Computed values

zinc manganese tin oxide ZnMn<sub>2</sub>SnO<sub>6</sub> (No. 146); r2SCAN+U and HSE06; largest longitudinal component of the piezoelectric stress tensor in any direction: 0.46 C/m2; highest longitudinal piezoelectric charge constant d: 3.5 pC/N; maximum shear piezoelectric coefficient d: 8.0 pC/N; hydrostatic d coefficient magnitude: 0.1 pC/N; piezoelectric voltage constant g<sub>33</sub> maximized over crystal orientation: 25.1 mV m/N; maximum piezoelectric coupling k² for the thickness mode: 0.5 %
GaSeS (No. 1); r2SCAN+rVV10 and r2SCAN; largest longitudinal component of the piezoelectric stress tensor in any direction: 1.03 C/m2; highest longitudinal piezoelectric charge constant d: 22.3 pC/N; maximum shear piezoelectric coefficient d: 26.8 pC/N; hydrostatic d coefficient magnitude: 18.4 pC/N; piezoelectric voltage constant g<sub>33</sub> maximized over crystal orientation: 195 mV m/N; maximum piezoelectric coupling k² for the thickness mode: 13.9 %
zinc beryllium sulfide ZnBe<sub>2</sub>S<sub>3</sub> (No. 43); DFT-r2SCAN; largest longitudinal component of the piezoelectric stress tensor in any direction: 0.11 C/m2; highest longitudinal piezoelectric charge constant d: 0.8 pC/N; maximum shear piezoelectric coefficient d: 1.3 pC/N; hydrostatic d coefficient magnitude: 0.0 pC/N; piezoelectric voltage constant g<sub>33</sub> maximized over crystal orientation: 11.0 mV m/N; maximum piezoelectric coupling k² for the thickness mode: 0.1 %
iodosodalite (Na<sub>4</sub>Al<sub>3</sub>Si<sub>3</sub>O<sub>12</sub>I); DFT-r2SCAN; largest longitudinal component of the piezoelectric stress tensor in any direction: 0.33 C/m2; highest longitudinal piezoelectric charge constant d: 4.6 pC/N; maximum shear piezoelectric coefficient d: 8.0 pC/N; hydrostatic d coefficient magnitude: 0.0 pC/N; piezoelectric voltage constant g<sub>33</sub> maximized over crystal orientation: 95.2 mV m/N; maximum piezoelectric coupling k² for the thickness mode: 2.1 %
beta-MnS; r2SCAN and HSE06; largest longitudinal component of the piezoelectric stress tensor in any direction: 0.16 C/m2; highest longitudinal piezoelectric charge constant d: 3.1 pC/N; maximum shear piezoelectric coefficient d: 5.4 pC/N; hydrostatic d coefficient magnitude: 0.0 pC/N; piezoelectric voltage constant g<sub>33</sub> maximized over crystal orientation: 45.7 mV m/N; maximum piezoelectric coupling k² for the thickness mode: 0.4 %
magnesium phosphide MgP<sub>2</sub> (No. 96); DFT-r2SCAN; largest longitudinal component of the piezoelectric stress tensor in any direction: 0.00 C/m2; highest longitudinal piezoelectric charge constant d: 0.0 pC/N; maximum shear piezoelectric coefficient d: 0.5 pC/N; hydrostatic d coefficient magnitude: 0.0 pC/N; piezoelectric voltage constant g<sub>33</sub> maximized over crystal orientation: 0.0 mV m/N; maximum piezoelectric coupling k² for the thickness mode: 0.0 %
MgBeSi<sub>2</sub>P<sub>4</sub> (No. 82); DFT-r2SCAN; largest longitudinal component of the piezoelectric stress tensor in any direction: 0.06 C/m2; highest longitudinal piezoelectric charge constant d: 0.4 pC/N; maximum shear piezoelectric coefficient d: 0.9 pC/N; hydrostatic d coefficient magnitude: 0.0 pC/N; piezoelectric voltage constant g<sub>33</sub> maximized over crystal orientation: 4.9 mV m/N; maximum piezoelectric coupling k² for the thickness mode: 0.0 %
Zr3O3N2 (Cmc21); DFT-r2SCAN; largest longitudinal component of the piezoelectric stress tensor in any direction: 0.65 C/m2; highest longitudinal piezoelectric charge constant d: 2.2 pC/N; maximum shear piezoelectric coefficient d: 3.2 pC/N; hydrostatic d coefficient magnitude: 2.6 pC/N; piezoelectric voltage constant g<sub>33</sub> maximized over crystal orientation: 12.6 mV m/N; maximum piezoelectric coupling k² for the thickness mode: 0.7 %
calcium magnesium iron hydride Ca<sub>4</sub>Mg<sub>4</sub>Fe<sub>3</sub>H<sub>22</sub> (No. 215); DFT-r2SCAN; largest longitudinal component of the piezoelectric stress tensor in any direction: 0.22 C/m2; highest longitudinal piezoelectric charge constant d: 2.2 pC/N; maximum shear piezoelectric coefficient d: 3.8 pC/N; hydrostatic d coefficient magnitude: 0.0 pC/N; piezoelectric voltage constant g<sub>33</sub> maximized over crystal orientation: 17.0 mV m/N; maximum piezoelectric coupling k² for the thickness mode: 0.3 %
silver zinc gallium selenide AgZnGaSe<sub>3</sub> (No. 8); r2SCAN+rVV10 and r2SCAN; largest longitudinal component of the piezoelectric stress tensor in any direction: 0.18 C/m2; highest longitudinal piezoelectric charge constant d: 2.7 pC/N; maximum shear piezoelectric coefficient d: 5.2 pC/N; hydrostatic d coefficient magnitude: 0.5 pC/N; piezoelectric voltage constant g<sub>33</sub> maximized over crystal orientation: 31.2 mV m/N; maximum piezoelectric coupling k² for the thickness mode: 0.3 %
Tl<sub>2</sub>CdGeTe<sub>4</sub> (No. 121); r2SCAN+rVV10 and r2SCAN; largest longitudinal component of the piezoelectric stress tensor in any direction: 0.47 C/m2; highest longitudinal piezoelectric charge constant d: 17.2 pC/N; maximum shear piezoelectric coefficient d: 34.1 pC/N; hydrostatic d coefficient magnitude: 0.0 pC/N; piezoelectric voltage constant g<sub>33</sub> maximized over crystal orientation: 70.9 mV m/N; maximum piezoelectric coupling k² for the thickness mode: 2.1 %
orthorhombic FeGaO<sub>3</sub>; r2SCAN+U and HSE06; largest longitudinal component of the piezoelectric stress tensor in any direction: 0.63 C/m2; highest longitudinal piezoelectric charge constant d: 4.0 pC/N; maximum shear piezoelectric coefficient d: 6.2 pC/N; hydrostatic d coefficient magnitude: 0.6 pC/N; piezoelectric voltage constant g<sub>33</sub> maximized over crystal orientation: 26.2 mV m/N; maximum piezoelectric coupling k² for the thickness mode: 1.0 %
Bi10Mo3O24 (C2); DFT-r2SCAN; largest longitudinal component of the piezoelectric stress tensor in any direction: 0.41 C/m2; highest longitudinal piezoelectric charge constant d: 3.9 pC/N; maximum shear piezoelectric coefficient d: 8.9 pC/N; hydrostatic d coefficient magnitude: 3.6 pC/N; piezoelectric voltage constant g<sub>33</sub> maximized over crystal orientation: 13.8 mV m/N; maximum piezoelectric coupling k² for the thickness mode: 0.6 %
calcium magnesium tungsten oxide CaMg<sub>2</sub>WO<sub>6</sub> (No. 146); DFT-r2SCAN; largest longitudinal component of the piezoelectric stress tensor in any direction: 0.77 C/m2; highest longitudinal piezoelectric charge constant d: 5.2 pC/N; maximum shear piezoelectric coefficient d: 10.4 pC/N; hydrostatic d coefficient magnitude: 0.6 pC/N; piezoelectric voltage constant g<sub>33</sub> maximized over crystal orientation: 39.3 mV m/N; maximum piezoelectric coupling k² for the thickness mode: 1.8 %
scandium niobium cobalt antimonide ScNbCo<sub>2</sub>Sb<sub>2</sub> (No. 31); DFT-r2SCAN; largest longitudinal component of the piezoelectric stress tensor in any direction: 0.80 C/m2; highest longitudinal piezoelectric charge constant d: 5.0 pC/N; maximum shear piezoelectric coefficient d: 8.9 pC/N; hydrostatic d coefficient magnitude: 0.8 pC/N; piezoelectric voltage constant g<sub>33</sub> maximized over crystal orientation: 20.5 mV m/N; maximum piezoelectric coupling k² for the thickness mode: 1.1 %
ZnMnTeSe (No. 160); r2SCAN+rVV10 and HSE06; largest longitudinal component of the piezoelectric stress tensor in any direction: 0.12 C/m2; highest longitudinal piezoelectric charge constant d: 2.2 pC/N; maximum shear piezoelectric coefficient d: 2.9 pC/N; hydrostatic d coefficient magnitude: 0.3 pC/N; piezoelectric voltage constant g<sub>33</sub> maximized over crystal orientation: 28.8 mV m/N; maximum piezoelectric coupling k² for the thickness mode: 0.2 %